{"formula": "a-InGaZnO (In:Ga:Zn = 2:1:3)", "case": "O atom (bonded to 2 In and 2 Zn at 1.94 to 2.59 Å), defect-free quenched configuration #5", "xc": "LAK on r²SCAN geometries", "remark": "such values missed their lab check; a learned potential made the glass", "C_Q(¹⁷O) [MHz]": -1.70}
{"formula": "HZO (HfZrO₄)", "sg": "Pc", "case": "C–La defect pair (C_O–La_Zr), polar orthorhombic phase, Hf and Zr in alternate (001) planes, charge 0, spin 1/2, on the O site with 1 Hf and 2 Zr at a mean 2.11 Å, about C1 symmetry, nucleus: O with 1 C at 1.44 Å, 2 Hf at 2.28 to 2.37 Å and 2 Zr at 2.37 to 2.38 Å, 1.44 Å from the atom with the most spin", "xc": "r²SCAN on HSE06 geometries", "remark": "in a test radical the isotropic part was over 25% off the all-electron value", "isotropic hyperfine interaction with the oxygen-17 nucleus [MHz]": -21.4, "uniaxial hyperfine constant b of the oxygen-17 nucleus (A∥ = a + 2b) [MHz]": -14.1}
{"formula": "clean NiAl(110)", "case": "ordered monolayer of the phosphonic acid C11H25O3P (R-PO(OH)2 → RPO3H* + ½ H2, R = undecyl), grafting density 3.46 molecules/nm², 2 per simulation cell", "xc": "rev-vdW-DF2", "remark": "this kind of calculation missed its lab check; such tilts were far too large", "mean tilt angle θ of the tails relative to the surface normal [°]": 49}
{"formula": "NbN/Al₀.₈₆B₀.₁₄N/NbN stack in short circuit ((0001)-oriented wurtzite film, Nb-terminated (111) electrodes)", "case": "8 cation planes, zigzag-chain alloy, strained NaCl-structure NbN electrodes, single domain, cation planes numbered from the interface behind the polarization", "xc": "r²SCAN+rVV10", "remark": "not checked against measurements; an electrode reconstructed; an interface reacted", "out-of-plane polar shift between the cation and anion sublattices at cation layer 7 [Å]": 0.56, "out-of-plane polar shift between the cation and anion sublattices at cation layer 8 [Å]": 0.49}
{"formula": "the reaction CHCHCHCC* → C2H2* + CHCC* on Hf/N-terminated HfN(100)", "xc": "optB88-vdW//rev-vdW-DF2", "remark": "not checked against measurements", "ΔE_rxn (species adsorbed separately) [eV]": 0.81}
{"formula": "amorphous InGaZnO₄ with 6.9 OH/nm²", "case": "band of the bend of OH bonded to Ga and In (one mode per cell) at the reacting site after the step O-HfCl3* + H2O → O-HfCl2(OH)* + HCl (earlier: HfCl4 binds at O-H and loses Cl as HCl), A_cell = 1.2 nm²", "xc": "r²SCAN+rVV10", "remark": "not checked against measurements; one small patch, and a learned potential made the glass; other bonds also changed, which the equation doesn't show; the product may have lower forms", "surface-normal component of the infrared intensity per cell [km/mol]": 0.0}
{"formula": "niobium boride (Nb₅B₆)", "sg": "Cmmm", "case": "with lattice parameters ordered a < b", "xc": "TASK", "remark": "not checked against measurements", "spin-summed Fermi surface area [Å⁻²]": 24.2, "⟨vF⟩ [×10⁵ m/s]": 6.91, "DOS at EF [states/(eV atom)]": 0.255}
{"formula": "adsorbed SiF₂I on the Mo–Si-terminated t-MoSi₂(110) surface (t = tetragonal)", "xc": "rev-vdW-DF2", "smallest bond length between Si of the adsorbate and Mo of the surface [Å]": 2.47, "smallest bond length between I of the adsorbate and Mo of the surface [Å]": 2.88, "longest F-Si bond length in the adsorbate [Å]": 1.62, "r(Si–I) within the adsorbate [Å]": 2.90}
{"formula": "gaseous Mg(NEtMe)2", "case": "name: bis(ethylmethylamido)magnesium", "xc": "binary-encounter-Bethe (BEB) theory on G0W0 levels//ωB97X-D3(BJ)", "remark": "not checked against measurements", "total EI cross section (8 eV) [Å²]": 0.214, "total EI cross section (10 eV) [Å²]": 1.15, "total EI cross section (12 eV) [Å²]": 2.27, "total EI cross section (15 eV) [Å²]": 4.96, "total EI cross section (20 eV) [Å²]": 10.8, "total EI cross section (30 eV) [Å²]": 19.1}
{"formula": "gas-phase dissociative ionization e⁻ + ScCp2H → ScCp2⁺ + H + 2 e⁻", "xc": "r²SCAN-D4//ωB97X-D3(BJ)", "remark": "not checked against measurements", "thermochemical threshold at 0 K [eV]": 7.98}
{"formula": "the reaction Ir(CH2CHCH2)(CO)3* + O* → Ir(CH2CHCH)(CO)3* + OH* on Ir(111) precovered with 7.4 O per nm²", "case": "1.61 nm² cell", "xc": "r²SCAN+rVV10//rev-vdW-DF2", "remark": "the same calculation in rev-vdW-DF2 missed its lab check on clean surfaces' barriers; the barrier may be far too high, as the path may not begin at the reactant's lowest pose; the clean surface was searched harder than the layer; the clean surface's cell may differ in width; it binds differently on the clean surface", "ΔETS relative to the clean surface (gas-phase reference for both) [eV]": 2.36}
{"formula": "the reaction CH3CHCH2* → CH3CHCH* + H* on Si-terminated Mo5Si3(110)", "xc": "rev-vdW-DF2", "dTS(C-H), breaking bond [Å]": 1.65, "magnitude of the imaginary frequency at the transition state in the rigid-slab approximation [cm⁻¹]": 993, "Q_ads^TS (Bader, net) [e]": -1.51, "ZPVE correction to the forward barrier height [eV]": -0.16}